Relaxed structures from a DFT study of gaseous NiMe2(cod); name: (1,5-cyclooctadiene)dimethylnickel

They can include metastable forms and fragments. An ion may have rearranged or come apart. Learned potentials proposed many of the starting structures.

The neutral form of NiMe2(cod) (10 C, 18 H and 1 Ni atoms, singlet), relaxed in ωB97X-D3(BJ):
29
pbc="F F F"
Ni -0.155 -0.665 -0.705
C 0.204 -0.859 -2.586
H 0.987 -0.15 -2.912
H 0.512 -1.872 -2.886
H -0.723 -0.618 -3.137
C -0.963 -2.405 -0.872
H -1.541 -2.548 -1.797
H -1.628 -2.612 -0.014
H -0.156 -3.159 -0.866
C 1.437 -0.349 1.76
C 1.766 0.972 1.04
C 1.266 0.991 -0.39
C 0.066 1.485 -0.818
C -1.042 2.049 0.041
C -1.235 1.31 1.379
C -1.08 -0.19 1.239
C 0.069 -0.903 1.435
H 2.178 -1.11 1.467
H 1.546 -0.224 2.853
H 1.36 1.831 1.592
H 2.858 1.109 1.033
H 1.997 0.722 -1.159
H -0.066 1.618 -1.895
H -0.871 3.126 0.222
H -1.975 1.983 -0.541
H -0.541 1.691 2.141
H -2.245 1.526 1.759
H -2.006 -0.76 1.118
H -0.021 -1.991 1.501

The cation of NiMe2(cod) (10 C, 18 H and 1 Ni atoms, charge +1, doublet), relaxed in ωB97X-D3(BJ):
29
pbc="F F F"
Ni 0.02 0.484 0.562
C -0.211 1.468 3.03
H -1.169 1.795 3.456
H -0.335 0.395 2.768
H 0.553 1.499 3.819
C 0.194 2.346 1.841
H 0.325 3.399 2.126
H 1.179 2.057 1.409
H -0.59 2.388 1.045
C -1.054 -0.316 -2.15
C -1.923 -0.926 -1.028
C -1.199 -1.24 0.263
C 0.092 -1.679 0.405
C 1.047 -2.012 -0.725
C 1.924 -0.824 -1.179
C 1.217 0.51 -1.283
C -0.073 0.736 -1.672
H -0.512 -1.1 -2.693
H -1.726 0.149 -2.887
H -2.748 -0.236 -0.788
H -2.407 -1.845 -1.401
H -1.827 -1.241 1.164
H 0.407 -1.974 1.415
H 0.482 -2.426 -1.57
H 1.714 -2.818 -0.387
H 2.764 -0.702 -0.476
H 2.388 -1.062 -2.152
H 1.853 1.393 -1.137
H -0.385 1.783 -1.776

The anion of NiMe2(cod) (10 C, 18 H and 1 Ni atoms, charge -1, doublet), relaxed in ωB97X-D3(BJ):
29
pbc="F F F"
Ni -0.373 -0.904 -0.567
C -1.425 -0.661 -2.3
H -0.758 -0.715 -3.186
H -2.139 -1.508 -2.401
H -2.029 0.266 -2.395
C 0.91 -2.415 -1.036
H 1.421 -2.216 -2.001
H 0.341 -3.36 -1.181
H 1.699 -2.633 -0.284
C 0.928 -0.464 2.054
C 1.641 0.694 1.329
C 1.483 0.632 -0.176
C 0.528 1.284 -0.884
C -0.588 2.136 -0.315
C -1.276 1.547 0.936
C -1.393 0.024 0.915
C -0.396 -0.863 1.429
H 1.584 -1.35 2.015
H 0.822 -0.205 3.131
H 1.269 1.663 1.694
H 2.717 0.672 1.577
H 2.237 0.065 -0.731
H 0.586 1.236 -1.976
H -0.219 3.162 -0.106
H -1.344 2.233 -1.109
H -0.757 1.882 1.852
H -2.286 1.987 1.004
H -2.424 -0.351 0.929
H -0.757 -1.839 1.783

The neutral form of NiMe(cod) (9 C, 15 H and 1 Ni atoms, doublet), relaxed in ωB97X-D3(BJ):
25
pbc="F F F"
Ni -1.294 -0.067 0.472
C -2.413 -1.194 1.634
H -3.492 -0.952 1.586
H -2.121 -1.094 2.698
H -2.322 -2.271 1.391
C 1.061 -0.843 -1.471
C -0.068 -0.059 -2.172
C -0.824 0.911 -1.29
C -0.325 1.654 -0.239
C 1.124 1.698 0.217
C 1.479 0.645 1.289
C 0.866 -0.722 1.076
C 0.663 -1.353 -0.104
H 1.329 -1.703 -2.105
H 1.969 -0.231 -1.394
H -0.802 -0.775 -2.575
H 0.345 0.475 -3.049
H -1.819 1.187 -1.663
H -0.974 2.446 0.154
H 1.788 1.602 -0.654
H 1.329 2.695 0.636
H 1.131 1.007 2.27
H 2.577 0.558 1.373
H 0.59 -1.266 1.985
H 0.204 -2.348 -0.065

The cation of NiMe(cod) (9 C, 15 H and 1 Ni atoms, charge +1, singlet), relaxed in ωB97X-D3(BJ):
25
pbc="F F F"
Ni -1.24 -0.17 0.513
C -2.079 -1.427 1.559
H -2.948 -1.631 0.899
H -2.369 -0.835 2.448
H -1.602 -2.368 1.861
C 0.839 -0.895 -1.411
C -0.129 0.038 -2.17
C -0.791 1.112 -1.333
C -0.237 1.815 -0.307
C 1.193 1.701 0.175
C 1.365 0.686 1.323
C 0.632 -0.626 1.163
C 0.366 -1.308 -0.025
H 0.974 -1.807 -2.009
H 1.835 -0.44 -1.324
H -0.927 -0.567 -2.629
H 0.403 0.511 -3.014
H -1.801 1.408 -1.65
H -0.854 2.598 0.154
H 1.851 1.458 -0.669
H 1.518 2.687 0.538
H 1.034 1.138 2.271
H 2.438 0.46 1.466
H 0.505 -1.192 2.092
H 0.025 -2.344 0.078

The anion of NiMe(cod) (9 C, 15 H and 1 Ni atoms, charge -1, singlet), relaxed in ωB97X-D3(BJ):
25
pbc="F F F"
Ni -1.556 0.201 0.436
C -2.489 -0.923 1.803
H -3.571 -0.73 1.966
H -1.993 -0.784 2.79
H -2.386 -2.004 1.562
C 1.181 -0.773 -1.602
C -0.136 -0.191 -2.158
C -0.911 0.772 -1.27
C -0.414 1.605 -0.211
C 1.017 1.641 0.326
C 1.363 0.522 1.327
C 1.058 -0.907 0.939
C 1.015 -1.468 -0.277
H 1.573 -1.498 -2.339
H 1.937 0.021 -1.53
H -0.805 -1.038 -2.408
H 0.106 0.292 -3.129
H -1.765 1.201 -1.825
H -0.926 2.576 -0.107
H 1.763 1.669 -0.488
H 1.158 2.593 0.869
H 0.793 0.718 2.251
H 2.435 0.595 1.61
H 0.831 -1.566 1.787
H 0.721 -2.525 -0.323
